Be$_2$Sn$_2$BiSb$_3$ (C2, no. 5) by MACE-MPA-0 (machine-learned potential) (remark: without LO-TO splitting) → ω$_{max}$(Γ) 458 cm-1